Computed values

Ta3NbAu6 in Amm2 by PET-OMAD-S (machine-learned potential) → formation energy -0.1 eV per atom
Al<sub>3</sub>Nb<sub>2</sub> in P4/m by DFT (r2SCAN) → density of states within about 0.2 eV of the Fermi level 0.453 states/eV per atom
YVCu2Te4 in P2/m by DFT-PBEsol → volume 25 Å³ per atom
O<sub>6</sub>SnSr<sub>2</sub>Ti in C2/m by AM05 → mean electronic relative permittivity 4.925, long-wavelength refractive index (mean over directions) 2.219
Ta2V3Mo in R-3m by DFT-PBEsol → resistivity times mean free path, ρλ (in the basal plane) 21.48 10⁻¹⁶ Ω m², resistivity times mean free path, ρλ (along c) 16.44 10⁻¹⁶ Ω m², Poisson's ratio (Hill average) 0.338, longitudinal speed of sound in a polycrystal 5.463 km/s, transverse speed of sound in a polycrystal 2.702 km/s, elastic Debye temperature 365.1 K
Al<sub>5</sub>As<sub>4</sub>P in Imm2 by DFT (r2SCAN) → formation energy -0.7 eV per atom
Se<sub>3</sub>Sr<sub>4</sub>Te in R-3m, cell parameters taken from Ba<sub>4</sub>TeSe<sub>3</sub> by hybrid DFT (HSE06) → theoretical band gap 2.7 eV
MgTe<sub>5</sub>Zn<sub>4</sub> in I-4m2 by hybrid DFT (HSE06) → bulk modulus 45 GPa
CsH<sub>2</sub>NaPd in I4mm by DFT (r2SCAN) → hole mass (harmonic mean over directions) 0.649 m_e
AuHfTi<sub>2</sub> in P4/mmm, cell parameters taken from HfZr<sub>2</sub>Au by HISS (remark: without LO-TO splitting) → highest zone-center phonon frequency 190 cm⁻¹
Co<sub>2</sub>GeSn<sub>2</sub> in P-3m1 by SevenNet-0 (machine-learned potential) (remark: doubtful: it relaxed to a cell whose proportions differ from the given one's by over 8%) → elastic constant C44 21.96 GPa, Poisson's ratio (Hill average) 0.408, longitudinal speed of sound in a polycrystal 3.987 km/s, transverse speed of sound in a polycrystal 1.568 km/s, elastic Debye temperature 206.0 K
Al<sub>2</sub>GaP<sub>3</sub> in P3m1 by DFT-PBEsol → volume 20 Å³ per atom